Simulation summary

ordered MgGe₀.₅Sn₀.₅ in I4/mmm was studied in HISS+SOC, where its DOS near EF (about ±0.2 eV) equals 0.312 states/eV per atom and its average Fermi velocity equals 12.84 10⁵ m/s.

Within r²SCAN+D3(BJ), V2Ga in I4/mmm is found to have a DOS near EF (about ±0.2 eV) of 0.832 states/eV per atom, an average Fermi velocity of 2.901 10⁵ m/s, a direction-averaged Drude plasma frequency of 4.074 eV, a bare in-plane plasma frequency ωp,ab of 4.767 eV, an orientation-averaged ρλ product of 10.10 10⁻¹⁶ Ω m² and a (ρλ)_ab of 7.337 10⁻¹⁶ Ω m².

Within TM, Ti₃NbCN₃ in Pmm2 (lattice parameters set to Ti₃VCN₃ values) is found to have a DOS near EF (about ±0.2 eV) of 0.358 states/eV per atom.

IrPdCuAl in F-43m (-1% strain applied along the [110] axis) was studied in WC, where its DOS near EF (about ±0.2 eV) equals 0.375 states/eV per atom and its average Fermi velocity equals 5.405 10⁵ m/s.

Ir3Pd3Ge2Si in Amm2 was studied in hybrid DFT (HSE06), where its DOS near EF (about ±0.2 eV) equals 0.294 states/eV per atom.

Within DFT (PBEsol), CdCoNiPb in F-43m (lattice parameters set to CdRhNiPb values) is found to have a DOS near EF (about ±0.2 eV) of 0.740 states/eV per atom, an average Fermi velocity of 3.389 10⁵ m/s, a spin polarization around the Fermi energy of -41.90 % and a highest spin magnetic moment among all atomic sites of 1.150 μB.

Within hybrid DFT (HSE06), Ta₂WTiC₂ in Pm is found to have a DOS near EF (about ±0.2 eV) of 0.212 states/eV per atom.

Within OFR2, Pd5In in P4/mmm is found to have a DOS near EF (about ±0.2 eV) of 0.935 states/eV per atom.

Sc₃Cu₂Zn₃ in P-62m (lattice parameters set to Sc₃Pd₂Zn₃ values) was studied in r²SCAN+SOC, where its DOS near EF (about ±0.2 eV) equals 0.819 states/eV per atom.

Within DFT (r2SCAN), HfZrTi2N4 in Cmmm is found to have a DOS near EF (about ±0.2 eV) of 0.420 states/eV per atom.

Within DFT (LDA), LiMoOsAl in F-43m (biaxially strained by +2.4% in the (001) plane, cell otherwise fixed) is found to have a DOS near EF (about ±0.2 eV) of 0.135 states/eV per atom, a strain energy per atom of 21.08 meV per atom and a mean biaxial stress (tension positive) of 10.02 GPa.

Within DFT (LDA), LaPdSn2Si in I4mm is found to have a DOS near EF (about ±0.2 eV) of 0.270 states/eV per atom.

W₂RuCu in Cmmm (lattice parameters set to W₂RuPt values) was studied in LDA (VWN), where its DOS near EF (about ±0.2 eV) equals 0.641 states/eV per atom.

HfPtAg₂ in I4/mmm (lattice parameters set to HfPtPd₂ values) was studied in HISS, where its DOS near EF (about ±0.2 eV) equals 0.279 states/eV per atom and its average Fermi velocity equals 7.282 10⁵ m/s.

Within WC, HfVAl₂ in P4/mmm is found to have a DOS near EF (about ±0.2 eV) of 0.664 states/eV per atom and an average Fermi velocity of 3.644 10⁵ m/s.

Within vdW-DF, LaAu in Cmcm (lattice parameters set to LaNi values) is found to have a DOS near EF (about ±0.2 eV) of 0.776 states/eV per atom and an average Fermi velocity of 4.149 10⁵ m/s.

Within r²SCAN+rVV10, TiNbVW in F-43m is found to have a DOS near EF (about ±0.2 eV) of 1.592 states/eV per atom and an average Fermi velocity of 3.895 10⁵ m/s.

Within OFR2, Ag₄Zn₂Ge in Cmmm is found to have a DOS near EF (about ±0.2 eV) of 0.180 states/eV per atom.

Within DFT (r2SCAN), Cd₂Ge in Fm-3m is found to have a DOS near EF (about ±0.2 eV) of 0.212 states/eV per atom and an average Fermi velocity of 9.501 10⁵ m/s.

LiNiH₃ in Pm-3m was studied in DFT (PBEsol), where its DOS near EF (about ±0.2 eV) equals 0.139 states/eV per atom, its arithmetic mean of the Voigt and Reuss shear moduli equals 61.12 GPa, its Hill Young's modulus EH equals 152.1 GPa, its C11 equals 215.3 GPa, its C12 equals 41.10 GPa and its C44 equals 48.06 GPa.

Within DFT (r2SCAN), Co₃PtMn₄ in Im-3m is found to have a DOS near EF (about ±0.2 eV) of 0.689 states/eV per atom, a spin polarization around the Fermi energy of 73.09 % and a highest spin magnetic moment among all atomic sites of 3.356 μB.

Within WC, Nb₄MoN₅ in Amm2 is found to have a DOS near EF (about ±0.2 eV) of 0.270 states/eV per atom.

Within DFT (r2SCAN), Zr₆WPt in I4/mmm is found to have a DOS near EF (about ±0.2 eV) of 1.040 states/eV per atom.

Within DFT (PBEsol), CuInTe₂ (copper indium ditelluride) in R3m is found to have a DOS near EF (about ±0.2 eV) of 0.135 states/eV per atom and a total energy with respect to the I-42d structure of 43.56 meV per atom.